Simulation summary

ordered MoS0.5Se1.25Te0.25 (space group P3m1) / GFN1-xTB (tight binding) / Voigt–Reuss–Hill shear modulus 25.49 GPa / VRH-averaged elastic modulus E 65.11 GPa / second-order elastic constant C11 133.0 GPa / second-order elastic constant C12 22.91 GPa